rhombohedral Al3Sn(BO3)4 (space group R32) was studied in r²SCAN, where its electron effective mass mn* (density of states) equals 4.4 m0, its conduction-band effective DOS at 300 K equals 2.3e+20 cm^-3, its energy of the next same-spin conduction band above the lowest conduction band equals 0.09 eV, its hole effective mass mh* equals 8.4 m0, its hole DOS mass mdh equals 9.2 m0 and its effective density of states at the valence band edge at 300 K equals 7e+20 cm^-3.
Within r²SCAN, cubic In3PaF8 (space group Pm-3m) is found to have an electron effective mass mn* (density of states) of 1.6 m0, a conduction-band effective DOS at 300 K of 5e+19 cm^-3, an energy of the next conduction band above the lowest one of 0.08 eV, a hole effective mass mh* of 6.7 m0, a hole DOS mass mdh of 14 m0 and an effective density of states at the valence band edge at 300 K of 1.3e+21 cm^-3.
Within r²SCAN+rVV10, triclinic C14H7F4NO (space group P-1) is found to have an electron effective mass mn* (density of states) of 23 m0, a conduction-band effective DOS at 300 K of 2.8e+21 cm^-3, an energy of the next conduction band above the lowest one of 0.18 eV, a hole DOS mass mdh of 21 m0, an effective density of states at the valence band edge at 300 K of 2.4e+21 cm^-3 and a splitting of the top two valence bands of 0.08 eV.
tetragonal Gd2O2IBr (space group P4mm) was studied in r²SCAN+rVV10, where its electron effective mass mn* (density of states) equals 3.4 m0, its conduction-band effective DOS at 300 K equals 1.6e+20 cm^-3, its energy of the next same-spin conduction band above the lowest conduction band equals 0.08 eV, its energy separation to the opposite-spin conduction band minimum equals 0.10 eV, its hole effective mass mh* equals 0.86 m0 and its hole DOS mass mdh equals 3.2 m0.
Within r²SCAN+rVV10, orthorhombic KPbPaS4 (space group Imma) is found to have an electron effective mass mn* (density of states) of 8.1 m0, a conduction-band effective DOS at 300 K of 5.8e+20 cm^-3, an energy of the next conduction band above the lowest one of 0.04 eV, a hole effective mass mh* of 1.2 m0, a hole DOS mass mdh of 3.2 m0 and an effective density of states at the valence band edge at 300 K of 1.4e+20 cm^-3.
Within r²SCAN+rVV10, monoclinic KBeVTe3 (space group P2_1/m) is found to have an electron effective mass mn* (density of states) of 2.0 m0, a conduction-band effective DOS at 300 K of 6.8e+19 cm^-3, an energy of the next same-spin conduction band above the lowest conduction band of 0.00 eV, an energy separation to the opposite-spin conduction band minimum of 0.98 eV, a hole effective mass mh* of 0.44 m0 and a hole DOS mass mdh of 0.72 m0.
hexagonal Cm(OH)3 (space group P6_3/m) was studied in r²SCAN, where its electron effective mass mn* (density of states) equals 0.49 m0, its conduction-band effective DOS at 300 K equals 8.6e+18 cm^-3, its energy of the next same-spin conduction band above the lowest conduction band equals 1.17 eV, its hole effective mass mh* equals 9.6 m0, its hole DOS mass mdh equals 16 m0 and its effective density of states at the valence band edge at 300 K equals 1.7e+21 cm^-3.
Within r²SCAN+rVV10, triclinic AuAlTe2 (space group P1) is found to have an electron effective mass mn* (density of states) of 0.72 m0, a conduction-band effective DOS at 300 K of 1.5e+19 cm^-3, an energy of the next conduction band above the lowest one of 0.19 eV, a hole effective mass mh* of 0.43 m0, a hole DOS mass mdh of 0.52 m0 and an effective density of states at the valence band edge at 300 K of 9.5e+18 cm^-3.